Simulation summary

* on Ru(101̄5), the step Ru(CH₃NC(CH₃)NCH₂)(a) → Ru(a) + CH₃NC(CH₃)NCH₂(a): rev-vdW-DF2 (remark: the barrier may be too low, as DFT didn't follow the whole path) Ru-N separation at the saddle point for the dissociating bond 2.75 Å, abs(ν_imag) at the TS, rigid slab 106 cm⁻¹, q_ads(TS), net Bader charge -0.61 e, ZPE correction to the forward barrier -0.05 eV